Computed values

Sr3HfFe2O9 (space group P-3m1), neutral Fe vacancy, 45 atoms per supercell
functional: PBE0
net spin magnetic moment per cell: 16 μB
max. atomic spin moment m_s: 3.180 μB

Cs2RbScF6 (space group Fm-3m)
functional: DFT (r2SCAN)
calculated minimum direct band gap: 7.612 eV

NaH2I (space group P2_1/m), substitutional Ca impurity at the Na site, 25% Ca doping
functional: HSE06+D3(BJ)
remark: doubtful: the run may have ended in a false, metastable or unconverged electronic or spin state
calculated maximum bandgap in the neighbourhood of the Fermi energy: 3.763 eV
calculated energy gap between occupied and unoccupied states: 0.000 eV
net spin magnetic moment per cell: 0.500 μB
max. atomic spin moment m_s: 0.103 μB

rutile (titania), substitutional Sn impurity at the Ti site, site fraction 1/8
functional: r²SCAN50
calculated maximum bandgap in the neighbourhood of the Fermi energy: 7.090 eV
calculated energy gap between occupied and unoccupied states: 7.090 eV
measured: undoped TiO2 (rutile, P42/mnm): band gap 3.0 eV (direct)

Zr2TaSiC4 (space group P3m1)
functional: DFT-PBEsol
lowest optical phonon frequency at Γ (imaginary shown as negative): 52.68 cm-1

Pt5GeP (space group P4/mmm)
functional: DFT-PBEsol
volume per atom: 15 A^3/atom

Ta2Pt3S2Se8 (space group C2/m), 2D sheet, 2L
functional: rVV10
electron work function: 5.4 eV

Ga5N3Se2S (space group Pmm2)
functional: DFT (r2SCAN)
D_calc: 5.538 g/cm3
mean nearest-neighbour distance: 2.077 angstrom
lattice parameter a: 3.442 angstrom
b: 10.43 angstrom
lattice constant c: 4.849 angstrom
mean interatomic distance between selenium and its 2 nearest neighbouring atoms: 2.369 angstrom

KLiS (space group P6_3/mmc), substitutional Bi impurity at the S site, site fraction 1/8
functional: hybrid DFT (HSE06)
calculated maximum bandgap in the neighbourhood of the Fermi energy: 1.498 eV
calculated energy gap between occupied and unoccupied states: 0.000 eV
net spin magnetic moment per cell: 1 μB
max. atomic spin moment m_s: 0.375 μB

LiVF6 (space group C2/m), neutral Li vacancy, 32-atom cell, from the pure elements
functional: r²SCAN+D3(BJ)-ATM
defect formation energy: 8.2 eV

PuIn (space group P4/mmm)
functional: PBEsol+SOC
calculated electronic band gap: 0.0 eV

Sc5SiS5 (space group C2/m), (1 0 0) surface, 5.5 Å thick film
functional: DFT-PBEsol
calculated electronic band gap: 0.0 eV

SrAgCu (space group I-4m2), (1 0 0) surface, 8.5 Å thick film
functional: DFT-PBEsol
specific surface energy: 0.8 J m⁻²

Ba2MgBi2 (space group Cmc21), (110) surface, 19.2 Å film
functional: hybrid DFT (HSE06)
CBM depth below vacuum: 2.1 eV

HfGe3Si2N8 (space group C2/m), substitutional C impurity at the N site (next to 1 Ge, 1 Hf and 2 Si), site fraction 1/16
functional: DFT (r2SCAN)
substitution energy: 3.3 eV

Hf2S3Te (space group Pm), 2D sheet, 2L
functional: HSE06+D3
remark: doubtful
E_vac − E_VBM: 5.3 eV

HfZrAs2S2 (space group C2), neutral Hf vacancy, 30-atom cell, chemical potentials of the pure elements
functional: hybrid DFT (HSE06)
remark: doubtful: it includes the strain energy of another functional's geometry
defect formation energy: 6.5 eV

L12 AuCu3, substitutional Si impurity at the Cu site, site fraction 1/24
functional: DFT (r2SCAN)
substitution energy: 0.2 eV

Mg2RuIn (space group P6_3/mmc)
functional: hybrid DFT (HSE06)
density of electronic states g(E) within roughly 0.2 eV on either side of the Fermi level: 0.427 states/eV per atom

IrCoNi2Al4 (space group I4mm), neutral Al antisite on the Ir site, 32 atoms per supercell
functional: BLYP
density of electronic states g(E) within roughly 0.4 eV on either side of the Fermi level: 0.465 states/eV per atom

La5Pb3Se (space group P63/mcm), neutral C interstitial, 36-atom cell, from the pure elements
functional: DFT (r2SCAN)
defect formation energy: 1.3 eV

Cd4S3Te (space group P-4m2), As substituting for S (site 2 of 2), 1 in 12
functional: hybrid DFT (HSE06)
remark: doubtful: the run may have ended in a false, metastable or unconverged electronic or spin state
calculated maximum bandgap in the neighbourhood of the Fermi energy: 1.296 eV
calculated energy gap between occupied and unoccupied states: 0.000 eV

BaBi5 (space group Immm), (1 0 0) surface, 5.1 Å thick film
functional: DFT (r2SCAN)
mean nearest-neighbour distance: 3.139 angstrom
film thickness (nucleus to nucleus): 2.832 angstrom
shortest interatomic distance d_min: 2.965 angstrom

Fe3PtPdNi3 (space group P4mm), substitutional Cu impurity at the Pd site, site fraction 1/4
functional: hybrid DFT (HSE06)
remark: doubtful: it includes the strain energy of another functional's geometry
substitution energy: 0.9 eV